Computed values

crystal & case & method & remark & Fermi level position above the SnO VBM where the stable charge state changes between +1 and 0 [eV] & E$_C$ − E$_t$ (+1/0, SnO) [eV] & (+1/0) charge transition level above the VBM of amorphous Al$_2$O$_3$ [eV] & E$_c$ − E(+1/0), amorphous Al$_2$O$_3$ [eV] \\
\hline
oxygen vacancy (V_O) close to the interface of SnO(001) with amorphous Al$_2$O$_3$ & 2.8 Å deep in SnO, measured from interface 2, 4-fold coordinated by Sn & HSE06+D3(BJ) & one site in one model; one charge is only metastable; this method missed its lab check & -0.01 & 0.25 & 3.29 & 2.15 \\